DFT results

| Compound | Space group | Case | Method | Remark | Result |
|---|---|---|---|---|---|
| orthorhombic TiRhPtCu | Pmmm | - | HISS | - | bulk modulus B 233 GPa |
| rhombohedral Lu6TeO12 | R-3 | lattice parameters set to Bi6TeO12 values | r2SCAN meta-GGA | - | Debye temperature ΘD from the average sound velocity 325.4 K |
| rhombohedral InBN2 | R3m | - | DFT-LDA | - | calculated Eg 0.9 eV |
| orthorhombic CoPtNi2Si5 | Imm2 | - | r2SCAN meta-GGA | - | calculated Eg 0.0 eV |
| tetragonal Cu5PO4Te | P4/nmm | - | HSEsol+SOC | - | me* 0.26 mₑ |
| orthorhombic NiAg8In5 | Amm2 | at a pressure of 5 GPa | r2SCAN meta-GGA | - | unit-cell parameter a 4.555 angstrom; unit cell dimension b 3.051 angstrom; c-axis lattice parameter 35.60 angstrom; ρ_calc 10.04 g/cm³; avg. NN distance rNN 2.818 angstrom; smallest first-neighbour distance of nickel 2.797 angstrom |
| monoclinic BaSrPb2S4 | P2/m | - | DFT (PBEsol) | doubtful | directionally averaged hole effective mass (harmonic mean) 0.349 mₑ |
| rhombohedral PrAuO3 | R-3c | - | SevenNet-0 (machine-learned potential) | - | atomic volume 14 A^3/atom |
| tetragonal V3B2 | P4/mbm | under biaxial strain of +1.6% in the (001) plane | SCAN | - | density of electronic states g(E) within roughly 0.2 eV on either side of the Fermi level 0.380 states/eV per atom |
| hexagonal BaSrNH | P63mc | - | HSE06+BSE | - | lowest direct exciton binding energy 0.412 eV; E_opt (first bright exciton) 2.214 eV |
| cubic Ba2BiTaO6 | - | at a pressure of 10 GPa | HSE06 hybrid DFT | - | me* 0.82 mₑ |
| V9O17 | P-1 | +1.5% biaxial strain in the (001) plane | r²SCAN+SOC | - | magnetic moment 0.4 Bohr magnetons per atom |